At the HSE06-D3(BJ)//r2SCAN+rVV10 with a ωB97M-V cluster correction level, the reaction O-H* + MoO2Cl2 → O-MoO2Cl* + HCl (first ligand exchange) on Si(111), with one OH on each top Si atom (lateral cell area of 1.15 nm²) (remark: not checked against measurements) shows an adsorption energy of the reactant before it reacts (negative values mean binding) of -1.04 eV, a ΔE_rxn from the separated reactants to the separated products of -0.55 eV, a pre-desorption reaction energy, from separated reactants to adsorbed products of -0.89 eV and a desorption energy of the gaseous product of 0.35 eV.
According to ωB97M-V//r2SCAN+rVV10, the reaction O-SiMe3* + NH2 → O-SiMe2(CH2)* + NH3 (hydrogen abstraction by a radical; following O-H* + SiMe3(NMe2) → O-SiMe3* + HNMe2; the grafted Si is bonded to one O of the surface) on low-cristobalite SiO2(101) with 4.9 single silanol groups per square nanometre (lateral cell area of 1.63 nm²) (remark: not checked against measurements) has an adsorption energy of the reactant before it reacts (negative values mean binding) of -0.42 eV, a ΔE_rxn from the separated reactants to the separated products of -0.33 eV, a pre-desorption reaction energy, from separated reactants to adsorbed products of -0.47 eV and a desorption energy of the gaseous product of 0.15 eV.